## vitreous Ta3N5, reaction Ta-N + HCl → Ta-Cl + H-N of one molecule with one Ta-N bond, for cleavage of one 1.92 Å bond selected for a low transition-state energy, where the attacked Ta has 5 N neighbors and the departing N has 3 Ta neighbors, with angles of 104° and 141° to the bond at that N
r2SCAN on r2SCAN+rVV10 geometries results
remark: the same calculation in r2SCAN+rVV10 missed its lab check on reaction energies; a learned potential made the glass; other bonds change too; the search is unsure in glasses with a metal; the molecule falls apart with no barrier; the attacked bond doesn't fully break
reaction energy ΔE referenced to the isolated molecule and the bare glass, negative if favorable: 0.55 eV

## SiO2(101) (α-cristobalite, 4.9 single silanols/nm²), band of the symmetric N-C stretch of CH3 bonded to N (mixed with the N-N stretch of NH bonded to Hf and N; one mode per cell) at the reacting site after the step O-HfCl3* + Me2NNH2 → O-HfCl2(NHNMe2)* + HCl (earlier: HfCl4 binds at O-H and loses Cl as HCl), 1.6 nm² per periodic cell
GGA-PBEsol results
remark: not checked against measurements; the product may have lower forms
IR intensity per cell from the dynamic dipole normal to the surface: 16 km/mol

## wurtzite GaN alloyed with Be and Zr at 25% and 25% of the cation sites, respectively, fully relaxed, single Ga24Be12Zr12N48 SQS
r2SCAN+rVV10 results
cell volume normalized per cation site: 22.64 Å³
axial ratio c/a: 1.549
mean wurtzite internal parameter u: 0.3972

## (CH3)2NNH2* → CH3N(CH2)NH2* + H* on Ru(0001) already carrying 9.8 × 10¹⁴ NH/cm², slab cell with a surface area of 1.02 nm²
r2SCAN+rVV10//rev-vdW-DF2 results
remark: the same calculation in rev-vdW-DF2 missed its lab check on clean surfaces' barriers; the layer rearranges into a higher form than its reference, and a lower one may exist; it binds differently on the clean surface
ΔETS relative to the clean surface (gas-phase reference for both): 1.62 eV